Calculated properties

At the PBEsol level, monoclinic Bi<sub>2</sub>F<sub>8</sub>Mg [C2/m, no. 12] shows a frequency of the lowest Γ-point optical mode (negative values denote imaginary frequencies) of 79.39 1/cm.